Task: estimate the rev-vdW-DF2 result for the reaction Mo(N(CH3)2)3N* → Mo(N(CH3)2)3* + N* on Mo/N-terminated β-Mo2N(001) (remark: this method missed its lab check; no saddle, as the path falls straight to the products).
Answer: barrier along the proposed path, relative to the adsorbed reactant 0.85 eV

Q: What does r²SCAN+rVV10 give for a C atom (in C9H15Pt; bonded to H, 2 C and Pt; one of 4 alike) of the adsorbed product of the step Pt(MeCp)Me3 → C9H15Pt* + H* (Pt(MeCp)Me3 dissociates at a C-H bond of the ring's methyl) on Ru(0001)-(2×2) with 0.25 ML of O in hcp sites (adsorbed at a surface density of 0.99 × 10¹⁴ per cm²) (remark: the product may have lower forms)?
A: The interatomic distance between bonded C and H atoms is 1.08 Å, the d_min(C–C) is 1.41 Å, the C-C bond length (max) is 1.43 Å, the interatomic distance between bonded C and Pt atoms is 2.33 Å and the Δz above the uppermost heavy atom of the adsorbate-free surface is 2.3 Å.

Q: What does HSE06 give for B_i in aluminum arsenide (μ_i = μ_i(pure element) for every species) (remark: a lower state may be missing; not checked against measurements)?
A: The ΔH_f (E_F = E_VBM + E_g/2) is 4.41 eV, the stable charge state q at midgap E_F is 1 e, the formation energy in the +1 charge state with the Fermi level at the valence band maximum is 3.37 eV, the formation energy in the 0 charge state with the Fermi level at the valence band maximum is 4.73 eV and the formation energy in the -1 charge state with the Fermi level at the valence band maximum is 6.20 eV.

Q: What does scalar-relativistic ωB97M-V give for a pair of neutral Na and Fe atoms in vacuum (state: lowest found, energy reference: free atoms) (remark: not checked against measurements)?
A: The interaction energy at a separation of 0.45 Å is 786.7 eV, the interaction energy at a separation of 0.5 Å is 570.1 eV, the interaction energy at a separation of 0.6 Å is 323.4 eV, the interaction energy at a separation of 0.7 Å is 199.3 eV, the interaction energy at a separation of 0.8 Å is 128.2 eV and the interaction energy at a separation of 0.9 Å is 82.19 eV.

Task: estimate the RPBE//rev-vdW-DF2 result for cyclo[C(CH2)CHCHCHCH]* + O* → cyclo[C(CH)CHCHCHCH]* + OH* on Rh(211) (remark: not checked against measurements).
Answer: ΔE_r (each adsorbed species calculated separately) 0.33 eV

Q: What does ωB97M-V without VV10//ωB97X-D3(BJ) give for gaseous SiH2Me (name: dihydrido(methyl)silicon) (remark: not checked against measurements)?
A: The orientationally averaged static electronic polarizability is 7.00 Å^3.

Task: estimate the r²SCAN+rVV10 result for the reaction RuCp2 → C10H9Ru* + H* (by C-H scission; RuCp2 = bis(cyclopentadienyl)ruthenium) at a full inhibitor layer of ethanol (bound by EtOH → C2H5O* + ½ H2; 4.7 per nm²) on clean Cu(111) surface (in-plane cell area 1.48 nm²) (remark: an unconfirmed saddle; the inhibitors move aside, over an unknown barrier).
Answer: Bader partial charge on the reacting C atom in the transition-state structure -0.30 e and Bader partial charge on the reacting H atom in the transition-state structure -0.08 e

Q: What does HSE06 on r²SCAN geometries give for an O atom (bonded to 3 In and 1 Zn; 2.64 Å from the defect) at an O vacancy holding two H (charge +2; as one H on metal and a hydroxyl; the missing O was bonded to 3 In and 1 Ga; nearest metals Ga at 1.8 Å, In at 2.3 Å, In at 2.3 Å, In at 2.3 Å and In at 3.5 Å) in a-In–Ga–Zn–O with cation ratio In:Ga:Zn = 5:1:3 (remark: such values missed their lab check; a learned potential made the glass)?
A: The ¹⁷O NMR quadrupolar coupling parameter C_Q is 4.62 MHz.

Task: estimate the HSE06 on r²SCAN geometries result for an O atom (bonded to 1 In and 2 Ga; 3.56 Å from the defect) at an O vacancy (charge 0; the missing O was bonded to 4 In; nearest metals In at 1.7 Å, In at 2.1 Å, In at 2.5 Å, In at 2.6 Å and Ga at 3.8 Å) in amorphous In-Ga oxide (In:Ga = 1:1) (remark: such values missed their lab check; a learned potential made the glass; includes a lasting rearrangement of the glass).
Answer: ¹⁷O NMR quadrupolar coupling parameter C_Q 4.12 MHz

Q: What does r²SCAN+rVV10 give for a free-standing (111) film of 5 cation layers cut from polar orthorhombic (Pca21) Hf0.5Zr0.5O2 (polar axis c, Hf and Zr in alternate planes, 1×2 cell, with 1 × (O²⁻ added on the positive face and O²⁻ taken off on the negative face) per 91 Å² cell) (remark: the same calculation in HSE06 missed its lab check; the k-mesh can miss a band edge)?
A: The ionization energy from the bulk VBM at the positive polar surface is 7.33 eV and the E_vac − E_VBM(bulk) at the negative polar surface is 7.07 eV.

Q: What does rev-vdW-DF2 on r²SCAN+rVV10 geometries give for the reaction Si-O + HF → Si-F + H-O of one molecule with one Si-O bond in densified a-SiO2 (breaking one 1.65 Å bond, chosen for its low saddle-point energy, between an attacked Si with 4 O ligands and a leaving O linking 2 Si at an angle of 123°) (remark: not checked against measurements; the glass is a bond-switching model)?
A: The ΔE(free molecule + empty glass → pre-reaction complex) is -0.19 eV.

Q: What does PBEsol give for wurtzite AlN with oxygen substituted on 6.25% of anion sites and a compensating cation-vacancy concentration of 2.08% of cation sites (unstressed, Al47N45O3 simulation cell, polarization switching of 48 f.u. along the lowest unconstrained path identified) (remark: not checked against measurements)?
A: The polarization switching barrier is 80.8 meV per formula unit.